Simulation summary

crystal, symmetry, system, functional, remark, result
Hf4TiSSe9, #8, -, optB88-vdW, doubtful: the gap is so narrow that the bands may be inverted, CBM effective mass 0.54 m0
V6W5Mo, Immm, "(001) surface, 12.9 Å film", DFT (PBEsol), -, WF 4.86 eV
Fe2ZrO5, Cmcm, "neutral O vacancy (next to 2 Fe and 1 Zr), 48-atom cell", r2SCAN meta-GGA, -, "avg. 1NN radial relaxation around the defect (+ outward, − inward) 0.235 angstrom; maximum change in position of a host atom 0.326 angstrom"
Ta4Pt, #2, -, SOGGA, -, volume per atom 17.0 Å3/atom